We ran r2SCAN meta-GGA on Co2Ga4Zr3 in P-6, hexagonal and found that its bulk modulus B_0 is 139 GPa.
We ran r2SCAN meta-GGA on HNa2O5PZn in P2_1/c, monoclinic and found that its bulk modulus B_0 is 56 GPa.
When CuSe7SiTb3 in P6_3, hexagonal is calculated with r2SCAN meta-GGA, the bulk modulus B_0 is 62 GPa.
When MgMnTe2 in R3m is calculated with r2SCAN+rVV10, the bulk modulus B_0 is 41 GPa.
We ran r2SCAN+rVV10 on F2H4O in P2_1/c, monoclinic and found that its bulk modulus B_0 is 18 GPa.
When Al3Ca3Si2Zn in P-62m, hexagonal is calculated with r2SCAN meta-GGA, the bulk modulus B_0 is 64 GPa.
We ran r2SCAN meta-GGA on Cu2PdZn5 in I4/mmm, tetragonal and found that its bulk modulus B_0 is 133 GPa.
When CNO2Sc4 in I4/mmm, tetragonal is calculated with r2SCAN meta-GGA, the bulk modulus B_0 is 194 GPa.
We ran r2SCAN+rVV10 on Cs2Pt3Se4 in Fmmm, orthorhombic and found that its bulk modulus B_0 is 28 GPa.
When Cs2ThCl6 in P-3m1 is calculated with r2SCAN+rVV10, the bulk modulus B_0 is 18 GPa.
When Ag2Fe(BO3)2 in P-1 is calculated with r2SCAN+U, the bulk modulus B_0 is 123 GPa.
When Co2CuGe in I4/mmm is calculated with r2SCAN meta-GGA, the bulk modulus B_0 is 171 GPa.
When AgFePd2 in P4/mmm, tetragonal is calculated with r2SCAN meta-GGA, the bulk modulus B_0 is 150 GPa.
We ran r2SCAN meta-GGA on ordered Ag2Te0.5S2.5 in I4/m, tetragonal and found that its bulk modulus B_0 is 73 GPa.
We ran r2SCAN meta-GGA on Ga6NbSc5 in C2/m, monoclinic and found that its bulk modulus B_0 is 91 GPa.
We ran r2SCAN meta-GGA on CCoHf in P-62m, hexagonal and found that its bulk modulus B_0 is 251 GPa.